First-principles data

| Formula | Symmetry | Functional | r²SCAN energy gap without spin-orbit interaction [eV] | lab value |
|---|---|---|---|---|
| Rb₂GeOSeS | C2/m, monoclinic | r²SCAN | 3.01 | - |
| ZrNaKCl₆ | P3̄1c, trigonal | r²SCAN | 4.23 | - |
| YB₃O₆ | Ibam, orthorhombic | r²SCAN | 5.64 | - |
| SnLiCsBr₆ | P312, trigonal | r²SCAN | 2.45 | - |
| CaTa2O6 | C2/m | r²SCAN | 4.75 | CaTa2O6 (phase not stated): band gap = 4.0 eV |
| Tl₃CoN₆O₁₂ | Fm3̄, cubic | r²SCAN | 1.89 | - |
| CuSc5S8 | F-43m | r²SCAN | 1.23 | - |
| Cs2Th(PO4)2 | I41/amd | r²SCAN | 4.48 | - |